Computed values

HgMg$_{5}$Te$_{6}$ (mercury magnesium telluride) [Cm, No. 8] by GGA-PBEsol -> electron band mass 0.15 m_e